Simulation summary

triclinic Al₁₁Ni₄ (space group P1̄, No. 2) by r2SCAN → R at λ = 450 nm 61 %, R at λ = 550 nm 65 %, R at λ = 633 nm 66 %, R at λ = 650 nm 67 %
monoclinic Br₅NpSn (space group P2₁/m, No. 11) by r2SCAN+rVV10 → E above hull 57 meV atom⁻¹, E_coh 3.67 eV/atom, mass density 5.53 g/cc, formation energy E_f calculated with spin–orbit coupling (SOC) -1.376 eV/atom
monoclinic HfN₆Ta₃ (space group P2₁/m, No. 11) by r2SCAN → occupation n_5d per Hf atom 2.1, Hf 5d-band center vs. EF (occupied states) -4.81 eV, occupation n_5d per Ta atom 2.7, Ta 5d-band center vs. EF (occupied states) -5.59 eV, occupation n_2p per N atom 4.1, N 2p-band center vs. EF (occupied states) -4.88 eV
tetragonal CaCs₂Nb₂O₇ (space group I4/mmm, No. 139) by r2SCAN → me* (DOS) 1.1 m0, Nc at 300 K 2.9e+19 cm⁻³, CB1–CB2 separation 0.09 eV, hole mass 3.2 m0, valence band DOS mass 8.4 m0, valence-band effective DOS at 300 K 6.1e+20 cm⁻³
C28H24N2O4S2 (space group P-1) by r2SCAN+rVV10 → electric field gradient Vzz at N -9.60 ×10²¹ V/m², N-site field-gradient asymmetry parameter 0.30, magnitude of the N quadrupole coupling constant 4.74 MHz, position of the highest-frequency peak in the nitrogen NQR spectrum 3.91 MHz, electric field gradient Vzz at S 4.67 ×10²¹ V/m², S-site field-gradient asymmetry parameter 0.20
triclinic Al₃V₄W₂ (space group P1̄, No. 2) by r2SCAN → ε″ (interband, 3 eV) 20, ε″ (interband, 5 eV) 11
tetragonal Al₄Mo₂Y (space group I4/mmm, No. 139) by r2SCAN → partial DOS of Y 4d states at EF per eV and Y atom 0.41, partial DOS of Mo 4d states at EF per eV and Mo atom 1.00, partial DOS of Al 3p states at EF per eV and Al atom 0.12
monoclinic Br₃ClTl₂Zn (space group P2₁/m, No. 11) by r2SCAN+rVV10 → volume 30.9 Å³/atom
rhombohedral AsGe₃Te₄Y₈ (space group R3̄m, No. 166) by r2SCAN+rVV10 → partial DOS of Te 5p states at EF per eV and Te atom 0.040
orthorhombic Ge₂PdRh₃ (space group Pmc2₁, No. 26) by r2SCAN → ε″ (interband, 3 eV) 13, ε″ (interband, 5 eV) 8.0
RbCdFeBr5 (space group C2/c) by r2SCAN+U+rVV10 → occupation n_4p per Rb atom 6.0, normalized first moment of the occupied Rb 4p projected density of states about the VBM -9.56 eV, occupation n_4d per Cd atom 10, normalized first moment of the occupied Cd 4d projected density of states about the VBM -7.66 eV, occupation n_3d per Fe atom 6.2, normalized first moment of the occupied Fe 3d projected density of states about the VBM -3.67 eV
tetragonal AlMg₃Pt₁₂ (space group P4/mmm, No. 123) by r2SCAN → partial DOS of Pt 5d states at EF per eV and Pt atom 0.86, partial DOS of Al 3p states at EF per eV and Al atom 0.12
trigonal ordered K₁.₅Li₀.₅MoO₄ (space group P3̄m1, No. 164) by r2SCAN → formation energy from the elements -2.27 eV/atom
monoclinic Mn₃O₄Rb₂ (space group C2/c, No. 15) by r2SCAN+U → occupation n_4p per Rb atom 5.9, normalized first moment of the occupied Rb 4p projected density of states about the VBM -11.44 eV, occupation n_3d per Mn atom 5.2, normalized first moment of the occupied Mn 3d projected density of states about the VBM -2.83 eV, occupation n_2p per O atom 5.3, normalized first moment of the occupied O 2p projected density of states about the VBM -3.25 eV
Ti2RuAl (space group P4/mmm) by r2SCAN → ε″ (interband, 0.5 eV) 46, ε″ (interband, 0.75 eV) 41, ε″ (interband, 1 eV) 32, ε″ (interband, 1.25 eV) 32, ε″ (interband, 1.5 eV) 32, ε″ (interband, 2 eV) 26
orthorhombic MgS₄Y₂ (space group Pnma, No. 62) by r2SCAN → bulk elastic modulus 66 GPa